Calculated properties

Within r²SCAN+rVV10, the reaction AlCl3(g) → AlCl2* + Cl* (dissociative adsorption) at the two atoms of one dimer (bare Si and bare Si) on otherwise passivated Si(001)-(2×1):H surface (simulation cell of area 2.36 nm²) (remark: its k-points omit Γ, so the gap may be too wide) is found to have a top of the slab's occupied states referenced to vacuum before the step of -5.15 eV and a vacuum-aligned lowest empty level of the slab before the surface reaction of -3.99 eV. sulfur substituting for nickel at the Σ5 (310)[001] symmetric tilt grain boundary in fluorite NiSi2 (one impurity atom per 0.92 nm²) was studied in RPBE (remark: not checked against measurements; the fracture surfaces are metastable; the cut leaves faces that lie above the crystal's plain ones), where its change in ideal work of separation per segregant atom, Rice-Wang thermodynamic model, segregant at its most favourable site on either fracture surface (negative if embrittling) equals -2.23 eV. Within r2SCAN, an In atom (neighbours O at 2.06, 2.07, 2.11 and 2.64 Å; nearest metal Ga at 3.28 Å; 1.91 Å from the defect) with the most spin in its sphere at an O vacancy (charge +1; the missing O was bonded to 2 In and 1 Ga; nearest metals In at 1.9 Å, In at 2.0 Å, Ga at 2.6 Å, Ga at 2.7 Å and In at 3.5 Å) in InGaZnO4 with an amorphous structure (remark: a learned potential made the glass) is found to have a s-like net spin within the atom's PAW radius of 0.092 electrons, a p-electron spin moment of the atom within its PAW sphere of 0.071 electrons and a local d spin magnetization in the PAW sphere of 0.002 electrons. Within scalar-relativistic MP2, a two-atom system of uncharged S and Mo in free space (zero of energy at infinitely separated atoms, lowest electronic state obtained) (remark: not checked against measurements) is found to have an interaction potential at an internuclear distance of 0.2 Å of 12042.8 eV, an interaction potential at an internuclear distance of 0.3 Å of 4839.9 eV, an interaction potential at an internuclear distance of 0.35 Å of 3372.7 eV, an interaction potential at an internuclear distance of 0.4 Å of 2402.9 eV, an interaction potential at an internuclear distance of 0.45 Å of 1710.0 eV and an interaction potential at an internuclear distance of 0.5 Å of 1247.0 eV. Within r2SCAN, the Σ41 (910)[001] symmetric tilt grain boundary in bcc W (remark: not checked against measurements; may depend on the cell's size) is found to have a work of separation relative to the crystal's relaxed free surfaces of 6.68 J m⁻². substitutional Ag on one Al site 4.0 Å below the Al-terminated Al3Ta(110) surface was studied in BEEF-vdW on rescaled rev-vdW-DF2 geometries (remark: the same calculation in rev-vdW-DF2 missed its lab check on pure metals), where its substitutional formation energy E_form (Ag supplied by solid silver, Al removed to solid aluminum) equals 1.48 eV. the reaction NiHBr(g) → NiH(g) + Br(g) was studied in r²SCAN-D4//ωB97X-D3(BJ) (remark: not checked against measurements), where its BDE at 0 K equals 3.18 eV. inward diffusion of C at the Nb(110) surface (1.6 C atoms/nm², from its most stable site on the surface to that up to 2.15 Å deep) was studied in rev-vdW-DF2 + harmonic transition-state theory, where its log₁₀(k/s⁻¹) at 200 °C equals 1.5, its log₁₀(k/s⁻¹) at 300 °C equals 3.5 and its log₁₀(k/s⁻¹) at 400 °C equals 4.9. dissociative electron attachment to gas-phase SF5Br yielding SF5⁻ + Br was studied in PBE0-D3(BJ)//ωB97X-D3(BJ) (remark: not checked against measurements), where its thermochemical threshold at 0 K equals -2.07 eV. Within ωB97X-D3(BJ), gaseous HfHCl2 (name: dichlorohydridohafnium) is found to have a Hf partial atomic charge (Hirshfeld) of 0.58 e, a H partial atomic charge (Hirshfeld) of -0.18 e, a Hirshfeld charge per Cl atom of -0.20 e, a Hirshfeld spin population on the Hf atom of 0.95, a Hirshfeld spin population on the H atom of 0.01 and a Hirshfeld spin on each Cl of 0.02. monoclinic (P21/c) Hf0.5Zr0.5O2 with La on 6.25% of the cation sites and compensating vacancies on 1.56% of the O sites (clamped to the polar phase's (111) plane at 0% biaxial strain, in its own lowest orientation, one quasi-random Hf15Zr15La2O63 cell) was studied in r²SCAN+rVV10 (remark: the monoclinic phase is strongly distorted), where its ⟨Z*⟩ of La equals 4.34 e, its ⟨Z*⟩ of Hf equals 5.19 e, its ⟨Z*⟩ of Zr equals 5.25 e and its ⟨Z*⟩ of O equals -2.62 e. Within rev-vdW-DF2, Al(CH3)2Cl(ads) on Mo(110) (remark: some starts fell apart, so it may be short-lived) is found to have a shortest Al-Mo distance (adsorbate Al, surface Mo) of 2.72 Å, a shortest Cl-Mo distance (adsorbate Cl, surface Mo) of 2.59 Å, a d_Al–C of the adsorbed species of 1.99 Å and a d_Al–Cl of the adsorbed species of 2.33 Å.